DFT results

transition-state theory with Eckart tunneling on ωB97M-V//ωB97X-D3(BJ) predicts that the gas-phase reaction Al(CH3CH(CH3)O)(CH3)2 + B(OH)(OSiH3)2 → Al(OB(OSiH3)2)(CH3CH(CH3)O)(CH3) + CH4 (second reactant: a molecular model of boron's hydroxyl; surface modeled: silica) (remark: not checked against measurements; overstated, as the saddle lies below the reactants) has a log10 k_HPL at 100 °C (k in cm³/molecule/s) of -16.1, a log10 k_HPL at 200 °C (k in cm³/molecule/s) of -16.4, a log10 k_HPL at 300 °C (k in cm³/molecule/s) of -16.5 and a log10 k_HPL at 400 °C (k in cm³/molecule/s) of -16.6. transition-state theory with Eckart tunneling on ωB97M-V//ωB97X-D3(BJ) gives the gas-phase protolysis Co(acac)2 + HCOOH → Co(HCOO)(acac) + Hacac (Hacac: acetylacetone (enol), acac: acetylacetonate) (remark: this method missed its lab check on rates; overstated, as the saddle lies below the reactants) a log10 k_HPL at 100 °C (k in cm³/molecule/s) of -13.8, a log10 k_HPL at 200 °C (k in cm³/molecule/s) of -13.7, a log10 k_HPL at 300 °C (k in cm³/molecule/s) of -13.8 and a log10 k_HPL at 400 °C (k in cm³/molecule/s) of -13.9. transition-state theory with Eckart tunneling on PW6B95-D3(BJ)//ωB97X-D3(BJ) predicts that the gas-phase silylation InCp + SiH4 → In(SiH3) + CpH (remark: not checked against measurements) has a log10 k_HPL at 100 °C (k in cm³/molecule/s) of -38.9, a log10 k_HPL at 200 °C (k in cm³/molecule/s) of -33.2, a log10 k_HPL at 300 °C (k in cm³/molecule/s) of -29.5 and a log10 k_HPL at 400 °C (k in cm³/molecule/s) of -26.8. transition-state theory with Eckart tunneling on PBE0-D3(BJ)//ωB97X-D3(BJ) gives the gas-phase reaction Ru(C2H5)Cp(CO) + B(OH)(OSiH3)2 → RuH(OB(OSiH3)2)(C2H5)Cp(CO) (second reactant: a molecular model of boron's hydroxyl; surface modeled: silica) (remark: not checked against measurements) a log10 k_HPL at 100 °C (k in cm³/molecule/s) of -27.5, a log10 k_HPL at 200 °C (k in cm³/molecule/s) of -25.2, a log10 k_HPL at 300 °C (k in cm³/molecule/s) of -23.6 and a log10 k_HPL at 400 °C (k in cm³/molecule/s) of -22.5. transition-state theory with Eckart tunneling on CCSD(T)//ωB97X-D3(BJ) gives the gas-phase reaction HN(CH3)2 + SiH(NH2)3 → H2 + Si(NH2)3(N(CH3)2) (second reactant: a molecular model of a hydride on nitride; surface modeled: silicon nitride) (remark: not checked against measurements) a log10 k_HPL at 100 °C (k in cm³/molecule/s) of -31.3, a log10 k_HPL at 200 °C (k in cm³/molecule/s) of -28.1, a log10 k_HPL at 300 °C (k in cm³/molecule/s) of -25.9 and a log10 k_HPL at 400 °C (k in cm³/molecule/s) of -24.3. transition-state theory with Eckart tunneling on ωB97M-V//ωB97X-D3(BJ) gives the gas-phase addition pathway from MoO2I2 + NH3 to MoO(NH2)(OH)I2 (remark: not checked against measurements; may be far slower at low pressure) a log10 k_HPL at 100 °C (k in cm³/molecule/s) of -27.6, a log10 k_HPL at 200 °C (k in cm³/molecule/s) of -24.7, a log10 k_HPL at 300 °C (k in cm³/molecule/s) of -22.8 and a log10 k_HPL at 400 °C (k in cm³/molecule/s) of -21.3. transition-state theory with Eckart tunneling on PBE0-D3(BJ)//ωB97X-D3(BJ) gives the formation of Ir(CH2CHCH2)(SiH3)2(CO)3 from Ir(CH2CHCH2)(CO)3 and Si2H6 by gas-phase oxidative addition (remark: the same calculation in ωB97M-V missed its lab check on rates; part of the path wasn't followed, so the barrier may be higher; may be far slower at low pressure) a log10 k_HPL at 100 °C (k in cm³/molecule/s) of -23.4, a log10 k_HPL at 200 °C (k in cm³/molecule/s) of -21.5, a log10 k_HPL at 300 °C (k in cm³/molecule/s) of -20.3 and a log10 k_HPL at 400 °C (k in cm³/molecule/s) of -19.4. transition-state theory with Eckart tunneling on PBE0-D3(BJ)//ωB97X-D3(BJ) predicts that the gas-phase silylation Rh(C2H4)2Cp + SiH4 → Rh(C2H4)2(SiH3) + CpH (remark: not checked against measurements; a lower saddle may exist) has a log10 k_HPL at 100 °C (k in cm³/molecule/s) of -32.8, a log10 k_HPL at 200 °C (k in cm³/molecule/s) of -28.7, a log10 k_HPL at 300 °C (k in cm³/molecule/s) of -26.0 and a log10 k_HPL at 400 °C (k in cm³/molecule/s) of -24.0. transition-state theory with Eckart tunneling on r2SCAN-D4//ωB97X-D3(BJ) gives the gas-phase reaction WF6 + Si(NH2)(OSiH3)3 → W(NHSi(OSiH3)3)F5 + HF (second reactant: a molecular model of an amino group on oxide; surface modeled: silicon oxynitride) (remark: not checked against measurements) a log10 k_HPL at 100 °C (k in cm³/molecule/s) of -28.5, a log10 k_HPL at 200 °C (k in cm³/molecule/s) of -25.9, a log10 k_HPL at 300 °C (k in cm³/molecule/s) of -24.3 and a log10 k_HPL at 400 °C (k in cm³/molecule/s) of -23.1. transition-state theory with Eckart tunneling on PW6B95-D3(BJ)//ωB97X-D3(BJ) predicts that the gas-phase reaction CoCp2 + Si(NH2)4 → Co(NHSi(NH2)3)Cp + CpH (second reactant: a molecular model of an amino group; surface modeled: silicon nitride) (remark: not checked against measurements; another of the model's groups binds in the highest saddle, which may lie too low; needs a change of spin, so may be far slower) has a common logarithm of the quartet-path rate coefficient (cm³ molec⁻¹ s⁻¹) in the high-pressure limit (HPL) at 100 °C of -27.5, a common logarithm of the quartet-path rate coefficient (cm³ molec⁻¹ s⁻¹) in the high-pressure limit (HPL) at 200 °C of -24.8, a common logarithm of the quartet-path rate coefficient (cm³ molec⁻¹ s⁻¹) in the high-pressure limit (HPL) at 300 °C of -22.9 and a common logarithm of the quartet-path rate coefficient (cm³ molec⁻¹ s⁻¹) in the high-pressure limit (HPL) at 400 °C of -21.6. transition-state theory with Eckart tunneling on ωB97M-V//ωB97X-D3(BJ) gives the bimolecular gas-phase abstraction step CH3 + InCl3 → CH3Cl + InCl2 a log10 k_HPL at 100 °C (k in cm³/molecule/s) of -20.2, a log10 k_HPL at 200 °C (k in cm³/molecule/s) of -18.4, a log10 k_HPL at 300 °C (k in cm³/molecule/s) of -17.2 and a log10 k_HPL at 400 °C (k in cm³/molecule/s) of -16.3. transition-state theory with Eckart tunneling on ωB97M-V//ωB97X-D3(BJ) gives the abstraction VCl4(g) + H(g) → VCl3(g) + HCl(g) (remark: not checked against measurements) a log10 k_HPL at 100 °C (k in cm³/molecule/s) of -12.4, a log10 k_HPL at 200 °C (k in cm³/molecule/s) of -11.9, a log10 k_HPL at 300 °C (k in cm³/molecule/s) of -11.6 and a log10 k_HPL at 400 °C (k in cm³/molecule/s) of -11.3.